r2SCAN gives the TiMn₂ Laves phase (10-11) surface a WF of 3.6 eV.
r²SCAN+rVV10 gives Sr2Au3Cd5 [Cmc21] an elongation of the Wulff shape of 1.05, a flatness of the equilibrium crystal habit of 1.001, a mean specific surface energy of the Wulff polyhedron of 0.86 J/m^2 and a formation energy at a particle size of 5 nm of -0.295 eV atom⁻¹.
r2SCAN predicts that alpha-ditungsten carbide [P-3m1] has a bulk modulus B of 331 GPa.
r2SCAN gives K₄Ta₃O₁₀ [I4/mmm] a ρ of 6.01 g/cc, an E_hull (compound itself excluded from the hull) of 41 meV/atom, a cohesive energy Ec of 5.97 eV atom⁻¹ and a DOS at the Fermi level of 0.24 per eV per atom.
r²SCAN+rVV10 gives the ZrTiAl (0001) surface [P6₃/mmc] an E_surf of 2.2 J/m^2.
HSE06 predicts that ZrP₂O₆F₂ [P-3m1] has a computed minimum direct band gap of 6.02 eV.
r2SCAN predicts that PbAu2F8 [I-4] has a volume per atom of 15 Å^3/atom.
r²SCAN+rVV10 gives YScIn [P63/mmc] a ρ of 5.39 g/cc, an E_hull (compound itself excluded from the hull) of 30 meV/atom, a cohesive energy Ec of 4.21 eV atom⁻¹ and a DOS at the Fermi level of 0.70 per eV per atom.
r2SCAN gives TbHf₂Co₉ [R-3m] a ρ of 10.68 g/cc, an E_hull (compound itself excluded from the hull) of 29 meV/atom and a DOS at the Fermi level of 1.07 per eV per atom.
r2SCAN gives Ti2VPd [P42/mmc] a rigidity modulus of 57 GPa and a Young's modulus (Y) of 151 GPa.
r2SCAN predicts that Cu₅Nb₂₄S₄₀ [Cm] has a bulk modulus B of 77 GPa.
r2SCAN predicts that the Ca₂Pd₂Sb (001) surface [Fdd2] has an E_surf of 0.9 J/m^2.